{"compound": "initially bare α-MoO3(010), after adsorbing 0.8 HCl per nm²", "system": "1.29 nm² cell", "method": "HSE06//r²SCAN+rVV10", "remark": "the slab may be too thin", "E_HOMO of the slab's top half (vs. vacuum level) [eV]": -9.16, "conduction band edge of the slab's upper half on the absolute (vacuum) scale [eV]": -6.37}
{"compound": "OH-terminated amorphous InGaZnO₄ (6.9 OH nm⁻²)", "system": "band of the bend of OH bonded to Ga and In (the 4th highest in wavenumber of 4 such; one mode per cell) at the reacting site before the step O-H* + MoO2Cl2 → O-MoO2Cl* + HCl, computational cell 1.2 nm² in area", "method": "PBEsol", "remark": "such values missed their lab check in r2SCAN+rVV10; one small patch, and a learned potential made the glass; less sure, as it couples to atoms that were held", "harmonic vibrational frequency [cm⁻¹]": 406}
{"compound": "Al(Me-amd)(CH3)2 adsorbed on Al/Cu-terminated θ-CuAl2(101)", "system": "Me-amd: N,N'-dimethylacetamidinate", "method": "r²SCAN+rVV10//rev-vdW-DF2", "remark": "the same calculation in rev-vdW-DF2 missed its lab check on binding energies", "harmonic ΔG_ads at 200 °C, 10 Pa [eV]": -0.06, "harmonic ΔG_ads at 300 °C, 10 Pa [eV]": 0.25, "harmonic ΔG_ads at 400 °C, 10 Pa [eV]": 0.56}
{"compound": "amorphous indium gallium oxide with an atomic In:Ga ratio of 1:2", "system": "O atom (bonded to 1 In and 1 Ga; 3.13 Å from the defect) at an O vacancy with one H 3.4 Å away (charge +1; as H on metal; the missing O was bonded to 1 In and 3 Ga; the metals nearest to the vacant site are Ga at 1.8 Å, Ga at 2.0 Å, Ga at 2.2 Å, In at 2.7 Å and Ga at 3.3 Å)", "method": "LAK on r²SCAN geometries", "remark": "such values missed their lab check; a learned potential made the glass", "¹⁷O QCC (C_Q) [MHz]": -6.22}
{"compound": "substitutional C on the Si site near the interface of SiO₂ on the polar faces of 4H-SiC, model 3", "system": "3.2 Å into the 4H-SiC from interface 1, the Si face, (0001), of 4H-SiC against SiO2, at a site bonded to 4 C, Fermi level at the VBM of 4H-SiC, against graphite and Si", "method": "HSE06", "remark": "one site in one model; not checked against measurements", "E^f (q = +1) [eV]": 4.16, "E^f (q = 0) [eV]": 4.16, "E^f (q = -1) [eV]": 7.11}
{"compound": "amorphous In-Ga-Zn-O (In:Ga:Zn = 5:1:3)", "system": "In atom (bonded to 6 O; 2.88 Å from the defect) at an O vacancy holding two H (charge +2; as one H on metal and a hydroxyl; the missing O was bonded to 2 In and 2 Zn; nearest metals In at 1.9 Å, Zn at 2.1 Å, Zn at 2.2 Å, In at 2.6 Å and Zn at 3.7 Å)", "method": "r²SCAN", "remark": "not checked against measurements; a learned potential made the glass; without the cell's charged background, about 0.2 eV higher per unit of positive charge; with the core hole its sign may differ", "ΔEB(In 1s, initial state) with respect to the pristine-film In average [eV]": 0.24, "initial-state contribution to the In 1s binding energy shift, referenced to the same atom with no defect present [eV]": 0.08}
{"compound": "sapphire (aluminum(III) oxide)", "system": "Mg on the Al site adjacent to C on the Al site, charge +1, spin 1/2, about C1 symmetry, nucleus: Al with 6 O at 1.82 to 1.99 Å, 1.82 Å from the atom with the most spin", "method": "HSE06", "remark": "the isotropic part lacks core polarization", "principal ²⁷Al hyperfine coupling of smallest magnitude [MHz]": -24.8, "²⁷Al principal hyperfine constant Aii (middle in magnitude) [MHz]": -28.5, "²⁷Al principal hyperfine constant Aii (largest in magnitude) [MHz]": -29.4}
{"compound": "CH₃CHOH on Rh(111) in the presence of preadsorbed Cp (1.9 × 10¹⁴ cm⁻²)", "system": "slab area 1.57 × 10⁻¹⁴ cm² per cell", "method": "rev-vdW-DF2", "remark": "this method missed its lab check on clean surfaces", "formation energy E_f with respect to gaseous CH₄, H₂O and H₂ [eV]": 1.42}